Calculated properties

Within HSE06 ΔSCF on r2SCAN+rVV10 geometries, a Cl atom (in Cl3Nb; bonded to Nb; accepting an H bond from O; Cl-Nb 2.34 Å; one of 2 alike) of the adsorbed product of the step O-H* + O-NbCl4* → (O)2NbCl3* + HCl (earlier: NbCl5 binds at O-H and loses Cl as HCl) on amorphous SiO2 surface at a coverage of 4.1 OH per nm² (coverage = 0.69/nm2) (remark: not checked against measurements; one small patch, and a learned potential made the glass; the surface is metastable, as it has a lower form; the product may have lower forms) is found to have an E_B(Cl 2p3/2) minus mean E_B of the 5 Cl bonded to Nb in gaseous NbCl5 of -0.50 eV.

Within HSE06 ΔSCF on r2SCAN+rVV10 geometries, a Cl atom (in Cl2HSi; bonded to Si, and to Ga of the surface) of reacted SiHCl3 (split into Cl2HSi (on Ga and N) and Cl (on Ga)) on clean GaN(10-10) (coverage = 1.01/nm2) (remark: not checked against measurements; other products may be lower) is found to have a Cl 2p3/2 XPS chemical shift referenced to the Cl atom bonded to Si in the free SiHCl3 molecule of -1.33 eV.

A Cl atom (bonded to Hf, and to Ti of the surface; one of 3 alike) of intact adsorbed HfCl4 on clean anatase-TiO2(101) slab (coverage = 0.86/nm2) was studied in HSE06 ΔSCF on r2SCAN+rVV10 geometries (remark: not checked against measurements), where its Cl 2p3/2 XPS chemical shift referenced to the Cl atom bonded to Hf in the free HfCl4 molecule equals -2.24 eV.

A Cl atom (bonded to Si, and to Si of the surface) of intact adsorbed Si2Cl6 on pristine Si0.5Ge0.5(100) with buckled dimers in a p(2×2) arrangement (coverage = 0.82/nm2) was studied in HSE06 ΔSCF on r2SCAN+rVV10 geometries (remark: not checked against measurements; one random arrangement of the alloy; at best metastable, as a reacted form is lower), where its Cl 2p3/2 XPS chemical shift referenced to the Cl atom bonded to Si in the free Si2Cl6 molecule equals -1.82 eV.